DFT results

HSE06-D3(BJ)//r2SCAN+rVV10 run on HfF4(100), reaction HfBr2* + 2 F* → Hf vacancy + HfF2Br2(g) at a top Hf atom (originally bonded to 6 F), 1.52 nm² cell (remark: not checked against measurements; a state may be metastable) finished: energy change on desorption of the etch product = 3.06 eV
r2SCAN+rVV10 run on Ir(111) with a single adatom, reaction IrCl2(CO)3* → IrCl2(CO)3(g) at the added Ir atom (originally bonded to 3 Ir), surface unit cell of 1.59 nm² (remark: not checked against measurements; a state may be metastable) finished: energy change on desorption of the etch product = 4.92 eV
RPBE//r2SCAN+rVV10 run on fluorinated monoclinic ZrO2(-111), with 18.0 F per nm², reaction Zr(hfac)2* + 2 F* → Zr vacancy + ZrF2(hfac)2(g) at a top Zr atom (originally bonded to already come out onto the surface, 6.4 Å from its site, and has 6 F), in a rebuilt form of the surface, 1.33 nm² cell (remark: not checked against measurements; crowded by its periodic images; the surface has many rebuilt forms, and lower ones may exist; the surface is metastable, as it has a lower form) finished: energy change on desorption of the etch product = -0.16 eV
HSE06-D3(BJ)//r2SCAN+rVV10 run on bare (10-10) face of hexagonal wurtzite ZnO, reaction ZnCl2(PEt3)2* + 2 H* (on O) → Zn vacancy holding 2 H + ZnCl2(PEt3)2(g) at a top Zn atom (originally bonded to 3 O), surface unit cell of 1.34 nm² (remark: not checked against measurements) finished: energy change on desorption of the etch product = 3.87 eV
ωB97M-V//r2SCAN+rVV10 run on fluorinated β-Ga2O3 (010) surface with an F coverage of 11.6 nm⁻², reaction Ga(HCOO)3* → Ga vacancy + Ga(HCOO)3(g) at a top Ga atom (originally bonded to 3 F and 2 O), surface unit cell of 1.37 nm² (remark: not checked against measurements; a state may be metastable; the surface is metastable, as it has a lower form) finished: energy change on desorption of the etch product = 5.72 eV
RPBE//r2SCAN+rVV10 run on ScF3(100) at its fivefold site, reaction ScBr3* → Sc vacancy + ScBr3(g) at a top Sc atom (originally bonded to 5 F), 1.62 nm² cell (remark: not checked against measurements; a state may be metastable; the vacancy's form may be peculiar to r2SCAN+rVV10) finished: energy change on desorption of the etch product = 3.02 eV
rev-vdW-DF2//r2SCAN+rVV10 run on (10-14) CoCl2 surface, reaction CoH2* → Co vacancy + CoH2(g) at a top Co atom (originally bonded to 5 Cl), surface unit cell of 1.49 nm² (remark: not checked against measurements; a state may be metastable; includes a rearrangement of the surface; its electronic state is in doubt) finished: energy change on desorption of the etch product = 3.33 eV
rev-vdW-DF2//r2SCAN+rVV10 run on amorphous Al2O3 with 7.2 F per nm², reaction AlBr3* → Al vacancy + AlBr3(g) at a top Al atom (originally bonded to 2 O and 2 F), 1.11 nm² cell (remark: not checked against measurements; a state may be metastable; one patch of a glass that a learned potential made; the surface is metastable, as it has a lower form) finished: energy change on desorption of the etch product = 1.37 eV
ωB97M-V//r2SCAN+rVV10 run on amorphous HfO2 with 6.7 F per nm², reaction Hf(PMe3)2* + 4 F* → Hf vacancy + HfF4(PMe3)2(g) at a top Hf atom (originally bonded to 5 F and 1 O), 1.19 nm² cell (remark: not checked against measurements; a state may be metastable; crowded by its periodic images; one patch of a glass that a learned potential made; the surface is metastable, as it has a lower form) finished: energy change on desorption of the etch product = 4.30 eV
rev-vdW-DF2//r2SCAN+rVV10 run on amorphous HfF4, reaction HfI* + 3 F* → Hf vacancy + HfF3I(g) at a top Hf atom (originally bonded to 6 F), 1.39 nm² cell (remark: not checked against measurements; one site of one small amorphous model) finished: energy change on desorption of the etch product = 2.22 eV
RPBE//r2SCAN+rVV10 run on bare bixbyite Y2O3(111), reaction YCl3(PMe3)* + 3 H* (on O) → Y vacancy holding 3 H + YCl3(PMe3)(g) at a top Y atom (originally bonded to 5 O), 1.94 nm² cell (remark: not checked against measurements; a state may be metastable) finished: energy change on desorption of the etch product = 3.68 eV
RPBE//r2SCAN+rVV10 run on (10-14) NiCl2 surface, reaction Ni(OCH3)* + Cl* → Ni vacancy + NiCl(OCH3)(g) at a top Ni atom (originally bonded to 5 Cl), surface unit cell of 1.44 nm² (remark: not checked against measurements) finished: energy change on desorption of the etch product = 1.27 eV